compound	space group	case	functional	remark	result
C34H42N6NiS4	P-1	under 0.5 GPa pressure	rVV10	doubtful: the cell isn't fully relaxed; without LO-TO splitting	highest zone-center phonon frequency 3155 cm⁻¹
MgCu2TiO4	I-4	-	hybrid DFT (HSE06)	-	calculated smallest direct gap 2.103 eV; hole mass (harmonic mean over directions) 3.339 m_e
LiGaPb2O6	P-31m	-	DFT (r2SCAN)	-	volume 11.8 Å³ per atom
MgPd5Al4	P4/mmm	-1% biaxial strain in the (100) plane	DFT (LDA)	-	density of states within about 0.2 eV of the Fermi level 0.335 states/eV per atom
K3MoO4	I-43m	-	DFT-PBEsol	-	density of states within about 0.2 eV of the Fermi level 0.571 states/eV per atom; spin polarisation near the Fermi level 92.53 %; largest spin moment on one atom 0.675 μB
BaSrPt2Ga3	Cm	-	DFT (r2SCAN)	-	density of states within about 0.2 eV of the Fermi level 0.436 states/eV per atom
P2O2Se	I4/mmm	-	DFT (r2SCAN)	-	density 4.541 g/cm³; mean distance to the nearest neighbour 2.194 Å; lattice constant a 3.435 Å; lattice constant c 10.72 Å; mean distance from the P site to its 4 nearest neighbours 2.012 Å
Co7RhNi2	P3m1	-	mBEEF	-	net magnetic moment 1.46 μB per atom
ZrTiS4	I-4	-	DFT-PBEsol	-	mean electron effective mass 1.11 electron masses
VAg5	P2/m	under 3 GPa pressure	SevenNet-0 (machine-learned potential)	-	volume 16.9 Å³ per atom
Sc3SbIn2F14	Imm2	at 20 GPa	DFT-PBEsol	-	mean electron effective mass 2.54 electron masses
Pb5Si4C3	Pm	-	TM	doubtful: it includes the strain energy of another functional's geometry	formation energy 0.73 eV per atom
La6C2SnSb	Fm-3m	-	MACE-MPA-0 (machine-learned potential)	-	volume 27.3 Å³ per atom
W2Pb2S5Se3	P3m1	-	r2SCAN+rVV10	-	volume 22.3 Å³ per atom
Ba2MnIn2O6	R-3m	-	r2SCAN+rVV10	-	formation energy -2.04 eV per atom
MgZn2HgSe4	Fmm2	-	DFT-PBEsol	-	volume 24.8 Å³ per atom